According to OFR2, AuZr (P4/mmm) has an electronic density of states near the Fermi level (within about 0.4 eV) of 0.998 states/eV per atom.
At the MACE-MPA-0 (machine-learned potential) level, Zr3NbC2N2 (R-3m) shows a G_H of 156.9 GPa, a modulus of elasticity (Hill average) of 395.1 GPa, an elastic constant C11 of 472.7 GPa, an elastic constant C12 of 158.2 GPa, an elastic constant C13 of 192.2 GPa and an elastic constant C33 of 431.3 GPa.
According to r2SCAN, the RuMnCaGe2(100) surface (I-4m2) (4.0 Å film) (remark: doubtful: it includes the strain energy of another functional's geometry) has a γ_surf of 1.37 J/m^2.
According to LDA, ZnMg2N2 (C2/m) has a m_e* of 0.19 m₀.
At the r2SCAN level, Pt replacing Cu (Pt_Cu) in copper(III) fluoride (Im-3) (1 in 8) shows an electronic density of states near the Fermi level (within about 0.4 eV) of 0.427 states/eV per atom.
According to SevenNet-l3i5 (machine-learned potential), a neutral vanadium-on-Pd antisite defect in PdPt2V (P4/mmm) (32-atom cell, from the pure elements) has a defect formation energy of -0.73 eV.
According to PBEsol, the Na3As-type sodium phosphide(10-10) surface (12.8 Å film) has a γ_surf of 0.81 J/m^2.
At the PBEsol level, a neutral H interstitial (H_i) in AlB2-type niobium diboride (P6/mmm) (24-atom cell) shows an electronic density of states near the Fermi level (within about 0.4 eV) of 0.319 states/eV per atom.
According to PBEsol, the NiScMg(001) surface (Cmcm) (5.7 Å film) has a γ_surf of 1.38 J/m^2.
At the PBEsol level, a (100) film of Fe4Pd4Ni5 (about 9 Å thick (on the ordered crystal's own axes)) shows a lattice parameter along the a axis of 3.613 angstrom, a lattice parameter b of 9.350 angstrom, a mean nearest-neighbour (NN) spacing of 2.437 angstrom and a thickness d from the bottommost to the topmost atom of 8.418 angstrom.
According to MGGAC, the (010) surface of PtPdTeSe3 (Pc) (18.0 Å film) has an electron work function of 4.95 eV.
According to MS0, neutral interstitial Si (Si_i) in PdZr2Si2 (P4/mbm) (40-atom cell, from the pure elements) (remark: doubtful: it includes the strain energy of another functional's geometry) has a defect formation energy of 1.43 eV.
According to r2SCAN, Se replacing Br (Se_Br) (site 1 of 2) in CoSc7Br12 (R-3) (8.33% Se) has a cell spin magnetic moment of 1 Bohr magnetons and a largest local magnetic moment (spin contribution) of 0.269 Bohr magnetons.
At the HSE03 level, the Mo3Nb2Ti(110) surface (P4/mmm) (9.0 Å film) shows a theoretical energy band gap of 0.00 eV.
According to PET-MAD-S 1.6+D3(BJ) (machine-learned potential), the ordered CdSe0.5Te0.5(010) surface (Cm) (4.5 Å film) has a γ_surf of 0.34 J/m^2.
At the PBEsol level, the InAuMgCa(010) surface (Cmc21) (15.6 Å film) shows a γ_surf of 0.78 J/m^2.
According to WC, the Zn5Sc4Ca(110) surface (P4/mmm) (9.5 Å film) has an electron work function of 2.87 eV.
At the HSE06 level, FeMnLaSi2 (I-4m2) shows an electronic density of states near the Fermi level (within about 0.4 eV) of 0.376 states/eV per atom, a spin polarization ratio near the Fermi energy of -27.63 % and a largest local magnetic moment (spin contribution) of 3.824 Bohr magnetons.
According to r2SCAN0, ordered Sr0.5Ca0.5Al2O4 (Imm2) has a theoretical largest spacing between adjacent energy levels near the Fermi level of 7.156 eV and a theoretical occupied-unoccupied gap of 7.156 eV.
At the r2SCAN+rVV10 level, Ga2NiCuZr8 (P422) shows a theoretical energy band gap of 0.00 eV.
According to PBEsol, a neutral I-site vacancy (V_I) (site 1 of 2) in NbCs2ClI5 (I4mm) (36-atom cell) has an electronic density of states near the Fermi level (within about 0.4 eV) of 0.790 states/eV per atom.
At the HSE06 level, the (10-10) surface of Ti2RuAl3 (P63/mmc) (4.4 Å film) shows a theoretical energy band gap of 0.00 eV.
According to PBEsol, InGa2Al3Sb6 (R3) has a heat of formation of -0.09 eV per atom.
At the vdW-DF2 level, Cd replacing Pt (Cd_Pt) in fluorite-type Sn2Pt (1 in 8) (remark: doubtful) shows an electronic density of states near the Fermi level (within about 0.4 eV) of 0.460 states/eV per atom.